Computed values

* glassy ZrSiO4, reaction Zr-O + H2O → Zr-OH + H-O of one molecule with one Zr-O bond, one site selected for a low-lying product, d(Zr–O) = 2.02 Å, ∠Zr–O–Zr = 92° and 159° involving this bond, attacked Zr with 6 O neighbors, leaving O with 3 Zr: r2SCAN+rVV10 (remark: a learned potential made the glass; other bonds change too) zero-point correction to the energy of the molecule beside the bond before it reacts (relative to the free gas and the empty glass) 0.13 eV
* hydrogenated amorphous silicon carbonitride (a-SiCN:H, 39 at.% H, Si36N22C28H54 cell), reaction Si-H + H2S → Si-SH + H2 of one molecule with one Si-H bond, one representative site: d(Si–H) = 1.5 Å, attacked Si neighbors 1 H + 1 N + 2 C, leaving H neighbors 1 Si: r2SCAN+rVV10 (remark: the glass is a bond-switching model) zero-point correction to the energy of the molecule beside the bond before it reacts (relative to the free gas and the empty glass) 0.05 eV, zero-point correction to the transition-state energy (relative to the free gas and the empty glass) -0.02 eV, zero-point correction to the reaction energy (from the free gas and the empty glass, with the by-product removed to the gas) -0.10 eV
* OSG (SiCOH) with two methyl groups per three Si atoms (modeled as Si27C18O45H54), reaction Si-CH3 + HF → Si-F + CH4 of one molecule with one Si-CH3 bond, for one 1.83 Å Si–C bond selected for low transition-state energy, attacked Si coordinated by 3 O and 1 C, leaving C by 3 H and 1 Si, at 110°, 111° and 113° to the breaking bond: r2SCAN+rVV10 (remark: the glass is a bond-switching model) zero-point correction to the energy of the molecule beside the bond before it reacts (relative to the free gas and the empty glass) 0.08 eV, zero-point correction to the transition-state energy (relative to the free gas and the empty glass) -0.03 eV, zero-point correction to the reaction energy (from the free gas and the empty glass, with the by-product removed to the gas) 0.04 eV
* methylated silica glass (SiCOH) with three Si atoms per methyl group (simulation cell Si30C10O55H30), reaction Si-O + HF → Si-F + H-O of one molecule with one Si-O bond, local geometry of one 1.63 Å bond selected for low product-state energy: target Si linked to 3 O and 1 C, outgoing O to 2 Si with a bridging angle of 151°: r2SCAN+rVV10 (remark: the glass is a bond-switching model) zero-point correction to the energy of the molecule beside the bond before it reacts (relative to the free gas and the empty glass) 0.09 eV, zero-point correction to the transition-state energy (relative to the free gas and the empty glass) 0.00 eV, zero-point correction to the reaction energy (from the free gas and the empty glass) 0.10 eV